First-principles data

| crystal | space group | method | remark | Pugh's ratio B/G | longitudinal elastic wave velocity (v_l) [km s⁻¹] | speed of sound (transverse waves) [km s⁻¹] | v_m [km s⁻¹] | Debye temperature [K] | minimum lattice thermal conductivity [W/m·K] |
|---|---|---|---|---|---|---|---|---|---|
| cubic Mn3Pd20P6 | Fm-3m | r²SCAN | metallic, and in good metals electrons carry most of the heat | 4.13 | 4.84 | 2.07 | 2.34 | 283 | 0.83 |